At the PBEsol ΔSCF on r2SCAN geometries level, an O atom (bonded to 2 Si at 1.66 to 1.67 Å and 1 Ru at 2.44 Å; 2.5 Å into the amorphous SiO2 from the electrode's outer plane) in a stack of amorphous SiO2 between Ru(0001) electrodes with 1.1 more O per nm² (remark: atoms' shifts narrowly missed their lab check; one small model of the interface; the shift's zero is unsure by a few tenths of an eV) shows an O 1s binding energy shift relative to the average in amorphous SiO2 at 3 to 5.5 Å from the metal of -0.10 eV, an initial-state O 1s CLS relative to the average line 3 to 5.5 Å into the amorphous SiO2 from the metal of 0.68 eV and an O 1s binding-energy shift due to final-state effects (reference: average line in amorphous SiO2, 3 to 5.5 Å from the metal) of -0.78 eV.